{"formula": "hydroxylated monoclinic HfO2(-111), with 2.3 terminal OH and 2.3 bridging OH per nm²", "case": "surface Hf atom (bonded to 6 O, and to Br of the adsorbate; 1.5 Å below the adsorbate-free surface's top heavy atom; one of 2 alike) beside intact adsorbed SiBr4, coverage 0.76 per nm²", "xc": "PBEsol ΔSCF on r²SCAN+rVV10 geometries", "remark": "its lab check passed, but had no case like this; partly dissociated, with a bond stretched by over 18%; its calibration, in a metal, may not carry over; at best metastable, as a reacted form is lower; less sure for a transition metal in a compound", "EB(Hf 4f7/2) (adsorbate-free surface E_vac = 0, calibrated to one experimental line) [eV]": 21.23}
{"formula": "single Zr adatom at a densely packed step edge of Ir(100)", "xc": "transition-state theory on r²SCAN+rVV10", "remark": "this method missed its lab check on barriers; the prefactor is assumed, and may be tenfold off", "interlayer mass-transport rate per path, exchange mechanism, downward, at 25 °C [s⁻¹]": 6.5e-14, "interlayer mass-transport rate per path, exchange mechanism, downward, at 100 °C [s⁻¹]": 9.1e-09, "interlayer mass-transport rate per path, exchange mechanism, downward, at 250 °C [s⁻¹]": 0.0066, "interlayer mass-transport rate per path, exchange mechanism, downward, at 400 °C [s⁻¹]": 12}
{"formula": "the reaction Cu(C2H5)* + H* → Cu* + C2H6* on Al/Cu-terminated η2-CuAl(001) (axes b < c < a)", "xc": "harmonic transition-state theory on rev-vdW-DF2", "remark": "this method missed its lab check on barriers", "lg(k_rev/s⁻¹) at 300 °C, site-normalised, unit coverages": 4.2}
{"formula": "cubic PtAl2", "sg": "Fm-3m", "case": "K on the Pt site", "xc": "PBEsol on r²SCAN geometries", "remark": "not checked against measurements", "solution energy of K relative to bulk K and bulk Pt [eV]": 5.52}
{"formula": "hexagonal Ti5Si3", "sg": "P6_3/mcm", "case": "Cd on the Si site, element-rich limits at μi = μi(pure element) or where a vacancy formation energy reaches zero, other compounds neglected", "xc": "optB86b-vdW on r²SCAN geometries", "remark": "not checked against measurements", "dissolution energy of Cd from bulk Cd (Ti-rich) [eV]": 0.81, "dissolution energy of Cd from bulk Cd (Si-rich) [eV]": 2.88}
{"formula": "a-InGaZnO (In:Ga:Zn = 2:1:3)", "case": "Ga atom (bonded to 4 O; 3.38 Å from the defect) at an O vacancy with one H 2.2 Å away (charge -1; as H on metal; the missing O was bonded to 1 Ga and 2 Zn; the metals nearest to the vacant site are In at 1.6 Å, In at 1.8 Å, Ga at 2.5 Å, Zn at 2.6 Å and Zn at 3.2 Å)", "xc": "LAK on r²SCAN geometries", "remark": "such values missed their lab check; a learned potential made the glass; the structure isn't a minimum in HSE06; metals trap two of the electrons, and in HSE06 such forms are almost never as stable as charge +1; includes a lasting rearrangement of the glass", "⁷¹Ga quadrupolar coupling constant C_Q [MHz]": 7.6}
{"formula": "ligand redistribution BHBr2(g) + SiH4(g) → BH2Br(g) + SiH3Br(g)", "xc": "transition-state theory with Eckart tunneling on ωB97M-V//ωB97X-D3(BJ)", "remark": "not checked against measurements", "log₁₀ of the rate coefficient in cm³ molecule⁻¹ s⁻¹ at 100 °C in the high-pressure limit": -23.3, "log₁₀ of the rate coefficient in cm³ molecule⁻¹ s⁻¹ at 200 °C in the high-pressure limit": -21.1, "log₁₀ of the rate coefficient in cm³ molecule⁻¹ s⁻¹ at 300 °C in the high-pressure limit": -19.7, "log₁₀ of the rate coefficient in cm³ molecule⁻¹ s⁻¹ at 400 °C in the high-pressure limit": -18.7}
{"formula": "NiCl2* + Zn* -> NiCl* + ZnCl* on Ni (111)", "xc": "rev-vdW-DF2", "remark": "this method missed its lab check; close to its periodic image, so may depend on the cell's size", "activation energy relative to the separately adsorbed reactants [eV]": 0.54}
{"formula": "Pca2₁ HfO2 with Mg on 3.12% and Nb on 6.25% of the cation sites", "case": "relaxed lattice parameters and positions (zero stress), one Hf29Nb2MgO64 SQS, no configurational averaging", "xc": "LDA", "remark": "not checked against measurements", "average high-frequency dielectric constant ε∞": 5.26}
{"formula": "amorphous In-Ga-O with In:Ga = 1:5", "case": "O atom (bonded to 1 In and 2 Ga; 2.74 Å from the defect) at interstitial H (charge +1; as a hydroxyl; nearest metals Ga at 2.4 Å, In at 2.6 Å, Ga at 2.7 Å, Ga at 2.9 Å and Ga at 3.0 Å)", "xc": "r2SCAN", "remark": "such values missed their lab check; a learned potential made the glass", "¹⁷O quadrupole coupling constant (C_Q) [MHz]": 5.19, "EFG tensor asymmetry": 0.34}
{"formula": "pristine Ta(110)", "case": "C atom (in C5H5; bonded to H and 2 C, and to 2 Ta of the surface; one of 4 alike) of the adsorbed product of the step RuCp2 → Ru(C5H5)* + C5H5*, coverage 0.81 × 10¹⁴ cm⁻²", "xc": "r²SCAN ΔSCF on r²SCAN+rVV10 geometries", "remark": "its lab check passed, but had no case like this; the product may have lower forms", "C 1s BE (vs. EF, one-point calibration to experiment) [eV]": 284.06}
{"formula": "monoclinic ZrO2", "sg": "P2_1/c", "case": "W on the Zr site, charge 0, spin 1, about C1 symmetry, nucleus: O with 2 Zr at 2.05 to 2.13 Å and 1 W at 2.06 Å, 2.06 Å from the atom with the most spin", "xc": "HSE06", "¹⁷O Fermi contact term [MHz]": 2.40, "¹⁷O dipolar hyperfine coupling T (A∥ = a_iso + 2T) [MHz]": -2.74, "nuclear quadrupole coupling constant of ¹⁷O [MHz]": -2.89, "asymmetry parameter of the electric-field-gradient (EFG) tensor": 0.22, "spin-up minus spin-down electron count in the atom's Voronoi cell [electrons]": 0.081, "spin-up minus spin-down s occupation in the atom's PAW sphere [electrons]": -0.001}
{"formula": "reaction SiH3SiH2* → SiH3* + SiH2* on Ru/Si-terminated CsCl-type RuSi(110) precovered with 8.2 Si per nm²", "case": "simulation cell of 0.97 nm² in the surface plane", "xc": "harmonic transition-state theory on RPBE//rev-vdW-DF2", "remark": "a pose with a barely broken bond is lower; an adsorbed state may be short-lived", "lg(k_rev/s⁻¹) at 300 °C, site-normalised, unit coverages": -1.2}
{"formula": "MgAl2O4 spinel", "case": "interstitial Ta", "xc": "DD-RSH-CAM", "remark": "a lower state may be missing; spin-orbit coupling matters here, and is left out; less sure for a partly filled d or f shell; the host's gap may be too wide; this method missed its lab check", "(0/+1) CTL above the VBM [eV]": 7.65, "(0/+1) CTL below the CBM [eV]": 1.58}
{"formula": "Ge(110), with one H on each top Ge atom", "case": "etch step (*Ge)(*GeH)2Ge(NH2) + H2O(g) → (*Ge)(*GeH)Ge(NH2)(OH) + *GeH2 (H2O breaking the Ge-Ge chain bond), 1.36 nm² cell", "xc": "transition-state theory on HSE06-D3(BJ)//r²SCAN+rVV10", "remark": "r2SCAN+rVV10 missed its lab check on barriers", "base-10 logarithm of the reaction rate in s⁻¹ per unoccupied site, starting from the gaseous reactant at 1 Torr and 25 °C": -31.7, "base-10 logarithm of the reaction rate in s⁻¹ per unoccupied site, starting from the gaseous reactant at 1 Torr and 250 °C": -17.5, "base-10 logarithm of the reaction rate in s⁻¹ per unoccupied site, starting from the gaseous reactant at 1 Torr and 600 °C": -9.7, "common logarithm of the rate coefficient in s⁻¹ for crossing the barrier from the adsorbed state at 25 °C": -27.3, "common logarithm of the rate coefficient in s⁻¹ for crossing the barrier from the adsorbed state at 250 °C": -11.0, "common logarithm of the rate coefficient in s⁻¹ for crossing the barrier from the adsorbed state at 600 °C": -2.4}
{"formula": "the reaction Si2Cl6* → SiCl2SiCl3* + Cl* on Si-terminated ZrSi2(021) (axes c < a < b)", "xc": "harmonic transition-state theory on r²SCAN+rVV10//rev-vdW-DF2", "remark": "the same calculation in rev-vdW-DF2 missed its lab check on barriers; an adsorbed state has a lower form, perhaps behind a barrier; DFT didn't follow the whole path", "log10 of the rate constant of the forward reaction in s⁻¹ at 200 °C": 9.4, "log10 of the rate constant of the forward reaction in s⁻¹ at 300 °C": 9.8, "log10 of the rate constant of the forward reaction in s⁻¹ at 400 °C": 10.2}
{"formula": "a-InGaZnO (In:Ga:Zn = 3:2:1)", "case": "O atom (bonded to 3 In; 3.08 Å from the defect) at interstitial H (charge -1; as a hydroxyl; nearest metals Ga at 2.4 Å, In at 2.5 Å, In at 2.8 Å, In at 3.0 Å and In at 3.6 Å)", "xc": "HSE06 on r²SCAN geometries", "remark": "such values missed their lab check; a learned potential made the glass; it may ionize in a larger cell; metals trap two of the electrons, and in HSE06 such forms are almost never as stable as charge +1", "¹⁷O quadrupole coupling constant (C_Q) [MHz]": 4.70}
{"formula": "polar Pca2₁ ZrO2 containing Be on 3.12% of cation sites together with compensating O-site vacancies on 1.56% of O sites", "case": "uniform switching through the tetragonal structure, (001) film, ε_biax = 0%, one quasirandom Zr31BeO63 cell", "xc": "r2SCAN", "remark": "the same calculation in r2SCAN+rVV10 missed its lab check; real films switch at far lower fields", "forward intrinsic coercive field (maximum-slope estimate from the switching path) [MV/cm]": 8.2, "Ec (intrinsic, max. path slope, backward) [MV/cm]": 18.0}
{"formula": "HfZrO4", "sg": "Pc", "case": "Sr on the Hf site adjacent to W on the Hf site, polar orthorhombic phase, Hf and Zr in alternate (001) planes, charge -2, spin 1, about C1 symmetry, nucleus: Hf with 7 O at 2.04 to 2.25 Å, 3.49 Å from the atom with the most spin", "xc": "DD-PBE0 on HSE06 geometries", "spin-up minus spin-down electron count in the atom's Voronoi cell [electrons]": 0.004}
{"formula": "polar Pca2₁ HfO2 containing Ca on 6.25% of cation sites together with compensating O-site vacancies on 3.12% of O sites", "case": "film orientation (001), biaxial strain -2%, one Hf30Ca2O62 SQS, switching path: uniform, polar ↔ spacer layer swap", "xc": "r²SCAN+rVV10", "VTS per cation [Å³]": 32.51, "calculated band gap (at the transition state) [eV]": 4.3}
{"formula": "α-Al2O3", "sg": "R-3c", "case": "C on the O site adjacent to C on the O site, charge -1, spin 1/2, about C1 symmetry, nucleus: O with 4 Al at 1.83 to 2.10 Å, 3.56 Å from the atom with the most spin", "xc": "r²SCAN on HSE06 geometries", "remark": "in a test radical the isotropic part was over 25% off the all-electron value", "¹⁷O Fermi contact term [MHz]": -10.9, "¹⁷O dipolar hyperfine coupling T (A∥ = a_iso + 2T) [MHz]": -1.94}
{"formula": "reaction Ru(acac)2* + H* → Ru(acac)* + Hacac* on Al/Ru-terminated RuAl(110)", "case": "Hacac: acetylacetone (enol), acac: acetylacetonate", "xc": "harmonic transition-state theory on r²SCAN+rVV10//rev-vdW-DF2", "remark": "the same calculation in rev-vdW-DF2 missed its lab check on barriers; the saddle is only one stage's, and another may be higher; DFT didn't follow the whole path; the slab's lower magnetic state isn't used", "log10 k_fwd (s⁻¹ per site, unit coverages) at 200 °C": -13.7, "log10 k_fwd (s⁻¹ per site, unit coverages) at 300 °C": -9.0, "log10 k_fwd (s⁻¹ per site, unit coverages) at 400 °C": -5.7, "lg(k_rev/s⁻¹) at 300 °C, site-normalised, unit coverages": -1.2}
{"formula": "gas-phase protolysis B(CH3)3 + CH3C(O)OH → B(CH3)2(OC(CH3)(O)) + CH4", "xc": "ωB97X-D3(BJ)", "interatomic distance R(B-O) of the newly created bond in the first product [angstrom]": 1.40, "BO_Mayer(B–O) of the new bond in product 1": 1.22, "partial atomic charge (Hirshfeld) on B in product 1 [e]": 0.25, "H-C distance (new bond, second product) [angstrom]": 1.10, "Mayer bond order of the new H-C bond in the second product": 1.00}
{"formula": "tetragonal Ru2Al3", "sg": "I4/mmm", "case": "Sn on the Ru site, element-rich limits at μi = μi(pure element) or where a vacancy formation energy reaches zero, other compounds neglected", "xc": "PBEsol on r²SCAN geometries", "remark": "not checked against measurements", "dissolution energy of Sn from bulk Sn (Ru-rich) [eV]": 2.55, "dissolution energy of Sn from bulk Sn (Al-rich) [eV]": 0.87}